DFT results

[r2SCAN+U] CrZrSbO₆ in P4₂nm: dNN(Sb–O) = 1.99 angstrom, dNN(Cr–O) = 2.00 angstrom, dNN(Zr–O) = 2.07 angstrom
[r2SCAN meta-GGA] Ca₂SnRuO₆ in P2₁/c, 119Sn Mössbauer effect: isomer shift (IS) at the Sn site relative to CaSnO₃ or SnO₂ = 0.21 mm/s, Sn quadrupole splitting = -0.57 mm/s, EFG tensor eigenvalue Vzz for Sn = 6.60 ×10²¹ V/m², EFG asymmetry (Sn) = 0.45